Calculated properties

Task: estimate the PBEsol+D3(BJ) result for the (100) surface of Cu2InAlTe4 (I-4) (12.2 Å film).
Answer: IP 4.7 eV